Simulation summary

When cubic YPd3(100) on a trigonal CaZn2P2(0001) substrate is calculated with r2SCAN+rVV10 with HSE06 band edges (remark: this method failed a lab check: a barrier's change between two metals on one substrate), the electron Schottky barrier is 1.01 eV and the hole Schottky barrier is 0.484 eV.

We ran r2SCAN+rVV10 with HSE06 band edges on cubic Au(100) on a tetragonal Ca4Bi2O(001) substrate (remark: this method failed a lab check: a barrier's change between two metals on one substrate) and found that its electron Schottky barrier is 0.672 eV and its hole Schottky barrier is 0.251 eV.

When cubic Al(110) on an orthorhombic PbBi2S4(001) substrate, coincidence cell 3 is calculated with r2SCAN+rVV10 with HSE06 band edges (remark: this method failed a lab check: a barrier's change between two metals on one substrate), the electron Schottky barrier is -0.0985 eV and the hole Schottky barrier is 1.38 eV.

We ran r2SCAN+rVV10 with HSE06 band edges on Ir(111)/single-layer MoSi2N4 (remark: this method failed a lab check: a barrier's change between two contacts, against spectra) and found that its electron Schottky barrier is 1.19 eV and its hole Schottky barrier is 1.19 eV.

When monolayer MoSe2 on W(111) is calculated with r2SCAN+rVV10 with HSE06 band edges (remark: this method failed a lab check: a barrier's change between two contacts, against spectra), the electron Schottky barrier is 0.734 eV and the hole Schottky barrier is 1.07 eV.

We ran r2SCAN+rVV10 with HSE06 band edges on TiSi2(021) (Cmcm) on a trigonal CaI2(0001) substrate (remark: this method failed a lab check: a barrier's change between two metals on one substrate) and found that its electron Schottky barrier is 2.13 eV and its hole Schottky barrier is 2.15 eV.

We ran r2SCAN with HSE06 band edges on the InP(110)–NbB2 interface (remark: this method failed a lab check: a barrier's change between two contacts on one III–V crystal; this method failed a lab check: a barrier's change between two nitrides or other such compounds on Si or Ge) and found that its electron Schottky barrier is 0.306 eV and its hole Schottky barrier is 1.03 eV.

We ran r2SCAN with HSE06 band edges on Ni on InP(110) (remark: this method failed a lab check: a barrier's change between two contacts on one III–V crystal; this method failed a lab check: a barrier's change between two nitrides or other such compounds on Si or Ge) and found that its electron Schottky barrier is 0.507 eV and its hole Schottky barrier is 0.829 eV. Measurements on Ni on InP find a Schottky barrier for electrons of 0.32 eV (300 K, n-type; average where reported values spread) and a Schottky barrier for holes of 0.96 eV ((110) face, 300 K, p-type, chemically etched surface, I-V).

We ran r2SCAN+rVV10 with HSE06 band edges on Fddd TiGe2(001) on Pnnm FeP2(001), fit 3 (remark: this method failed a lab check: a barrier's change between two metals on one substrate) and found that its electron Schottky barrier is 0.870 eV and its hole Schottky barrier is 0.744 eV.

We ran r2SCAN+rVV10 with HSE06 band edges on hexagonal MoP(0001) on a tetragonal CuGaTe2(110) substrate (remark: this method failed a lab check: a barrier's change between two metals on one substrate) and found that its electron Schottky barrier is 1.07 eV and its hole Schottky barrier is 0.125 eV.

We ran r2SCAN+rVV10 with HSE06 band edges on Sb(01-12)/single-layer WSSe (S side down) (remark: this method failed a lab check: a barrier's change between two contacts, against spectra) and found that its electron Schottky barrier is 0.369 eV and its hole Schottky barrier is 1.56 eV.

When the ZnTe(110)–V interface is calculated with r2SCAN with HSE06 band edges (remark: this method failed a lab check: a barrier's change between two contacts on one III–V crystal; this method failed a lab check: a barrier's change between two nitrides or other such compounds on Si or Ge), the electron Schottky barrier is 0.795 eV and the hole Schottky barrier is 1.16 eV.

We ran r2SCAN+rVV10 with HSE06 band edges on cubic NiSi2(111) on a cubic C(111) substrate (remark: this method failed a lab check: a barrier's change between two metals on one substrate) and found that its electron Schottky barrier is 4.31 eV and its hole Schottky barrier is 0.994 eV.

We ran r2SCAN with HSE06 band edges on Sr on InAlAs2(001) (remark: this method failed a lab check: a barrier's change between two contacts on one III–V crystal; this method failed a lab check: a barrier's change between two nitrides or other such compounds on Si or Ge) and found that its electron Schottky barrier is 0.142 eV and its hole Schottky barrier is 1.22 eV.

When cubic Pt(111) on a cubic Cs2TeCl6(111) substrate is calculated with r2SCAN+rVV10 with HSE06 band edges (remark: this method failed a lab check: a barrier's change between two metals on one substrate), the electron Schottky barrier is 1.08 eV and the hole Schottky barrier is 2.11 eV.

We ran r2SCAN+rVV10 with HSE06 band edges on orthorhombic W2C(010) on a cubic Si(110) substrate (remark: this method failed a lab check: a barrier's change between two metals on one substrate) and found that its electron Schottky barrier is 0.759 eV and its hole Schottky barrier is 0.357 eV.

We ran r2SCAN with HSE06 band edges on the SiGe(110)–Be interface and found that its electron Schottky barrier is 0.527 eV and its hole Schottky barrier is 0.508 eV.

When cubic Au(111) on an orthorhombic K2SO4(100) substrate is calculated with r2SCAN+rVV10 with HSE06 band edges (remark: this method failed a lab check: a barrier's change between two metals on one substrate), the electron Schottky barrier is 5.33 eV and the hole Schottky barrier is 2.25 eV.

When NiTe2/single-layer GaTe is calculated with r2SCAN+rVV10 with HSE06 band edges (remark: this method failed a lab check: a barrier's change between two contacts, against spectra), the electron Schottky barrier is 0.898 eV and the hole Schottky barrier is 1.22 eV.

We ran r2SCAN+rVV10 with HSE06 band edges on cubic Pt(110) on an orthorhombic BiGaO3(001) substrate, coincidence cell 2 (remark: this method failed a lab check: a barrier's change between two metals on one substrate) and found that its electron Schottky barrier is 1.68 eV and its hole Schottky barrier is 1.26 eV.

When orthorhombic Zr2Se(010) on an orthorhombic GeS(100) substrate is calculated with r2SCAN+rVV10 with HSE06 band edges (remark: this method failed a lab check: a barrier's change between two metals on one substrate), the electron Schottky barrier is 0.923 eV and the hole Schottky barrier is 0.766 eV.

We ran r2SCAN+rVV10 with HSE06 band edges on cubic V3Ge(100) on a tetragonal Ca4Bi2O(001) substrate (remark: this method failed a lab check: a barrier's change between two metals on one substrate) and found that its electron Schottky barrier is 0.709 eV and its hole Schottky barrier is 0.214 eV.

When cubic Pd(110) on a rhombohedral B6As(01-12) substrate is calculated with r2SCAN+rVV10 with HSE06 band edges (remark: this method failed a lab check: a barrier's change between two metals on one substrate), the electron Schottky barrier is 1.75 eV and the hole Schottky barrier is 1.64 eV.

When orthorhombic SrRuO3(010) on a tetragonal MgAs4(101) substrate is calculated with r2SCAN+rVV10 with HSE06 band edges (remark: this method failed a lab check: a barrier's change between two metals on one substrate), the electron Schottky barrier is 0.909 eV and the hole Schottky barrier is 0.493 eV.